Compound & System & Method & Remark & Mean change on doping in the bond vectors of cation layer 1 (counted from the face near the dopants) [Å] & Mean change on doping in the bond vectors of cation layer 2 (counted from the face near the dopants) [Å] & Mean change on doping in the bond vectors of cation layer 3 (counted from the face near the dopants) [Å] & Mean change on doping in the bond vectors of cation layer 4 (counted from the face near the dopants) [Å] & Mean change on doping in the bond vectors of cation layer 5 (counted from the face near the dopants) [Å] & Mean change on doping in the bond vectors of cation layer 6 (counted from the face near the dopants) [Å] \\
\hline
polar o-phase (Pca21) ZrO$_2$ (010) film with 6 layers of metal ions and vacuum on both sides & polarization along the c axis, 2×1 cell, bare, 1 Zr replaced by Ti per 54 Å² cell, dopants in the second cation layer & r2SCAN+rVV10 & not checked against measurements & 0.10 & 0.15 & 0.08 & 0.02 & 0.01 & 0.01 \\